Simulation summary

Zr2Nb2CN3 (Cmmm) by MACE-MPA-0 (machine-learned potential) → ΔEf -1.2 eV/atom